- GaSc2AlN4 [P2/m]: PET-OMAD-S (machine-learned potential) volume per atom 10 Å^3/atom
- Cd$_2$SeS [Pmn2$_1$, #31], +1% biaxial strain in the (001) plane: GGA-PBE effective mass of electrons 0.08 m_0
- 1T-VCl2 [P-3m1]: GGA-PBEsol (remark: not the ground state) calculated E$_{gap}$ 1.1 eV
- Ti$_5$CoSb$_2$ [I4/mcm, #140], +1.5% biaxial strain in the (100) plane: GGA-PBE cell parameter along the c axis 5.143 Å, D$_{calc}$ 6.341 g/cm^3, mean distance to the closest neighbouring atom 2.620 Å, d$_{min}$(Co–first shell) 2.571 Å, longest Co–neighbour distance in the first coordination sphere 2.576 Å, strain along the (100) plane normal -1.069 %
- L21 VFe$_2$Si: DFT-LDA density of states within about 0.2 eV of the Fermi energy 0.906 states/eV per atom, Fermi velocity averaged over the Fermi surface 1.699 10⁵ m/s, spin polarization around the Fermi energy 77.72 %, maximum local spin moment 0.440 μB
- Sr$_3$Pt$_2$O$_7$ [C2/m, #12]: MACE-MPA-0 (machine-learned potential) minimum optical phonon frequency ω$_{min}$ at the Γ point (imaginary modes negative) -115.6 cm⁻¹
- hexagonal La2O2S [P-3m1], +2.4% biaxial strain in the (11-20) plane: optB88-vdW calculated E$_g$^dir 3.192 eV
- LaYGa$_2$O$_6$ [P4/mmm, #123]: GGA-PBE calculated E$_{gap}$ 3.0 eV